gaseous Si(NMe2)3(OiPr), name: tris(dimethylamino)(isopropoxy)silane by ωB97M-V without VV10//ωB97X-D3(BJ) => μ_tot 0.98 D
neutral Mn atom interacting with a neutral Lu atom in vacuum, lowest-lying state found, taken as positive with the positive pole at Lu by scalar-relativistic r2SCAN => dipole moment at a separation of 2.2 Å 1.17 D
an isolated pair of neutral N and Cl atoms, lowest electronic state found, positive if the Cl end is positive by scalar-relativistic r2SCAN => dipole moment at a separation of 0.1 Å 3.27 D, dipole moment at a separation of 0.125 Å 3.05 D, dipole moment at a separation of 0.15 Å -4.00 D, dipole moment at a separation of 0.2 Å -4.58 D, dipole moment at a separation of 0.25 Å -4.72 D, dipole moment at a separation of 0.3 Å -4.70 D
gaseous SnCl2(NMe2)2 by PBE0-D3(BJ) => molecular dipole 2.73 D, ε_HOMO -6.69 eV, computed HOMO/LUMO gap, ΔEH-L 5.11 eV, zero-point energy (ZPE) 436.4 kJ/mol, S°(298 K) 498 J/(mol K), harmonic vibrational frequency of the most intense IR band 2982 cm-1
gaseous SnF2, name: tin difluoride by ωB97M-V without VV10//ωB97X-D3(BJ) => μ_tot 3.76 D
neutral Rh atom interacting with a neutral Cd atom in vacuum, lowest-lying state found, taken as positive with the positive pole at Cd by scalar-relativistic r2SCAN => dipole moment at a separation of 1.4 Å -1.06 D, dipole moment at a separation of 1.5 Å -1.14 D, dipole moment at a separation of 1.6 Å -0.98 D, dipole moment at a separation of 1.8 Å -0.50 D, dipole moment at a separation of 2 Å -0.10 D, dipole moment at a separation of 2.2 Å -0.19 D
gaseous Ni(dmamp)2, name: bis(1-dimethylamino-2-methyl-2-propoxo)nickel by ωB97M-V without VV10//ωB97X-D3(BJ) => μ_tot 0.37 D
neutral O atom interacting with a neutral Lu atom in vacuum, lowest-lying state found, taken as positive with the positive pole at Lu by scalar-relativistic r2SCAN => dipole moment at a separation of 1.1 Å -1.91 D, dipole moment at a separation of 1.2 Å -0.84 D, dipole moment at a separation of 1.3 Å 0.39 D, dipole moment at a separation of 1.4 Å 1.63 D, dipole moment at a separation of 1.5 Å 2.75 D